Computed values

Ti4Nb4C5N3 in R-3m, spin-orbit: if heavy / linear response in r2SCAN / electron-phonon coupling λ: 0.73
rhombohedral Ge₃Sb₄Se₉S₃ in R3c, #161 / r2SCAN / magnetic moment: 0.00 μB/atom